We ran OFR2 on Tl5Br3I2 (#12) (remark: doubtful: it includes the strain energy of another functional's geometry) and found that its formation energy per atom is -0.91 eV/atom.

We ran LDA on Cs2NaRhCl6 (#225) and found that its formation energy per atom is -1.67 eV/atom.

We ran r2SCAN on CdZnSn2O6 (#146) and found that its formation energy per atom is -1.67 eV/atom.

We ran PBEsol on CoGe (Pnma) and found that its formation energy per atom is -0.28 eV/atom.

We ran PBEsol on Ti2ZrZn3 (#123) and found that its formation energy per atom is -0.24 eV/atom.

When InGa2Al3P6 (P3m1) is calculated with r2SCAN, the formation energy per atom is -0.59 eV/atom.

We ran HSE06 on Pb5Te3SSe (#8) and found that its formation energy per atom is -0.50 eV/atom.

We ran PBEsol on CsNaMg2P2 (#99) and found that its formation energy per atom is -0.61 eV/atom.

We ran HSE06 on CaCo3B2 (P6/mmm) (remark: doubtful: it includes the strain energy of another functional's geometry) and found that its formation energy per atom is -0.08 eV/atom.

When CaMg2AsP (#156) (superlattice with 1/1 periodicity) is calculated with PBEsol+D3(BJ) (remark: doubtful: it includes the strain energy of another functional's geometry), the formation energy per atom is -0.96 eV/atom.

When Ti2SiC (#123) is calculated with MS1, the formation energy per atom is -0.18 eV/atom.

When RuNi3Al4 (Im-3m) is calculated with PET-OMat-S (machine-learned potential), the formation energy per atom is -0.68 eV/atom.